Computed values

Q: What does r²SCAN+rVV10 give for Ba3P14 (space group C2, monoclinic)?
A: The calculated minimum direct energy gap is 1.65 eV.

Q: What does HSE give for As2AuRb (space group C2/m, monoclinic)?
A: The calculated minimum direct energy gap is 0.58 eV.

Q: What does HSE06+D3 give for LuOF (space group R-3m)?
A: The calculated minimum direct energy gap is 6.59 eV, the D_calc is 8.61 g/cm3 and the energy above the lowest-energy combination of other phases is 122 meV/atom.

Q: What does HSE give for Ba2LuTaO6 (space group Fm-3m)?
A: The calculated minimum direct energy gap is 5.07 eV, the D_calc is 8.19 g/cm3 and the energy above the lowest-energy combination of other phases is -89 meV/atom.

Q: What does HSE give for PdPt2Sn3Ti3 (space group Imm2, orthorhombic)?
A: The calculated minimum direct energy gap is 1.21 eV.

Q: What does HSE give for Hf4N4O5Y2 (space group C2/m, monoclinic)?
A: The calculated minimum direct energy gap is 4.24 eV.

Q: What does HSE give for CF2Gd2 (space group P-3m1, trigonal)?
A: The calculated minimum direct energy gap is 1.89 eV and the D_calc is 7.78 g/cm3.

Q: What does r²SCAN give for Br7Mn2Rb3 (space group P63, hexagonal)?
A: The calculated minimum direct energy gap is 3.09 eV.

Q: What does r²SCAN give for BaBe2(BO3)2 (space group P-1)?
A: The calculated minimum direct energy gap is 5.24 eV.

Q: What does HSE give for AgI (space group I4/mmm)?
A: The calculated minimum direct energy gap is 2.28 eV.
Experiment gives AgI (wurtzite, P63mc) a band gap of 2.8 eV (300 K).

Task: estimate the HSE result for LiAg2PS4 (space group I222).
Answer: calculated minimum direct energy gap 2.13 eV

Task: estimate the r²SCANh result for Cd2HfSnO6 (space group R3).
Answer: calculated minimum direct energy gap 3.64 eV, D_calc 7.90 g/cm3 and energy above the lowest-energy combination of other phases 42 meV/atom